## Fe3GaSn2 (P6/mmm)
r2SCAN results
net magnetization: 0.00 μ_B/atom

## tetragonal UOAt (P4/nmm)
r²SCAN+rVV10 results
net magnetization: 1.00 μ_B/atom

## Mg30MnTiO32 (P4/mmm)
r²SCAN+U results
net magnetization: 0.05 μ_B/atom

## tetragonal Ni₄Pd₁₅Au (P4/mmm)
r2SCAN results
net magnetization: 0.45 μ_B/atom